{"compound": "potassium copper telluride KCu₃Te₂", "space_group": "#12", "method": "r²SCAN", "mass density [g/cc]": 5.70, "decomposition energy ΔEd (compound minus competing phases) [meV atom⁻¹]": 20, "energy of cohesion [eV atom⁻¹]": 3.24}
{"compound": "potassium mercury arsenide K₄HgAs₂", "space_group": "#166", "method": "r²SCAN", "mass density [g/cc]": 3.16, "decomposition energy ΔEd (compound minus competing phases) [meV atom⁻¹]": -85, "energy of cohesion [eV atom⁻¹]": 1.94}
{"compound": "Na₂Be(CN₂)₂", "space_group": "#224", "method": "GGA-PBEsol", "mass density [g/cc]": 1.53}
{"compound": "La₂Ge₂NH", "space_group": "#38", "method": "r²SCAN", "net spin moment [μB per atom]": 0.00}
{"compound": "lanthanum osmium iodide LaOsI", "space_group": "#164", "method": "r2SCAN+rVV10", "mass density [g/cc]": 7.98, "decomposition energy ΔEd (compound minus competing phases) [meV atom⁻¹]": 56, "energy of cohesion [eV atom⁻¹]": 5.66, "density of states at the Fermi level [per eV per atom]": 0.43}
{"compound": "tin niobium oxide SnNb₂O₆", "space_group": "#147", "method": "r²SCAN", "net spin moment [μB per atom]": 0.00}
{"compound": "lithium niobium oxide Li₂Nb₄O₁₁", "space_group": "#161", "method": "r²SCAN", "net spin moment [μB per atom]": 0.00}
{"compound": "Hg₂PO₃F", "space_group": "#8", "method": "r2SCAN, of the electrons alone", "optical anisotropy Δn": 0.618, "RI": 1.933}
{"compound": "rubidium gold lead hydride Rb₃AuPb₄H₂", "space_group": "#115", "method": "r2SCAN with spin-orbit coupling", "valence-band-edge valley splitting calculated with r²SCAN [meV]": 0.000}
{"compound": "ThSbTe", "space_group": "#129", "method": "rev-vdW-DF2", "E_f [eV atom⁻¹]": -1.06}
{"compound": "CsLiHfZrS₅", "space_group": "#8", "method": "r2SCAN+rVV10", "volume per atom [Å^3/atom]": 27.8}
{"compound": "cesium tin oxide Cs₂Sn₂O₃", "space_group": "#59", "method": "r2SCAN+rVV10, averaged at 300 K", "average hole effective mass [m_e]": 0.34}
{"compound": "Bi₈GaB₂₃S₄₈", "space_group": "#1", "method": "HSE06", "theoretical energy gap [eV]": 2.90}
{"compound": "ThGeS", "space_group": "I4/mmm", "system": "wavelength: 633, thickness: 10", "method": "r2SCAN+rVV10, for the best-conducting or the mean polarisation", "lowest plasmon energy ħω_p (highest-conductivity or averaged polarization) [eV]": 17.55}
{"compound": "scandium rhodium phosphide Sc₂Rh₆P", "space_group": "#225", "method": "r²SCAN", "mass density [g/cc]": 8.96, "decomposition energy ΔEd (compound minus competing phases) [meV atom⁻¹]": -30, "energy of cohesion [eV atom⁻¹]": 5.76, "density of states at the Fermi level [per eV per atom]": 0.79}
{"compound": "alpha-LiAlO2", "space_group": "R-3m", "system": "gap: HSE06, wavelength: 589, thickness: 500", "method": "r2SCAN with independent particles and HSE06's gap, where absorption reaches 1 per μm", "remark": "by direct transitions alone, 0.11 eV above the indirect gap", "optical absorption edge taken at α = 1 μm⁻¹ [eV]": 8.54}
{"compound": "Bi₂Ge₃Te₆", "space_group": "#160", "method": "r2SCAN+D4", "R(633 nm) [%]": 64, "flat-surface solar absorptance [%]": 38, "luminous transmittance in daylight (10 nm film) [%]": 8}
{"compound": "Te₂O₃F₂", "space_group": "#2", "method": "r2SCAN+D4", "volume per atom [Å^3/atom]": 14.4}
{"compound": "MgCN₂", "space_group": "#166", "method": "r2SCAN+rVV10", "mass density [g/cc]": 2.48, "energy of cohesion [eV atom⁻¹]": 5.57}
{"compound": "Ba₃SbF₄", "space_group": "#123", "method": "r2SCAN+rVV10", "mass density [g/cc]": 5.39, "decomposition energy ΔEd (compound minus competing phases) [meV atom⁻¹]": 33, "energy of cohesion [eV atom⁻¹]": 5.07}
{"compound": "calcium beryllium carbide CaBeC", "space_group": "#62", "method": "r2SCAN+rVV10", "E_f [eV atom⁻¹]": -0.18}
{"compound": "half-Heusler TiCoSb", "method": "r²SCAN", "net spin moment [μB per atom]": 0.00}
{"compound": "Li₂SiN₂", "space_group": "#122", "method": "r²SCAN", "mass density [g/cc]": 2.57, "energy of cohesion [eV atom⁻¹]": 4.55}
{"compound": "Sn₃TeI₂Br₂", "space_group": "#164", "method": "r2SCAN+rVV10", "net spin moment [μB per atom]": 0.00}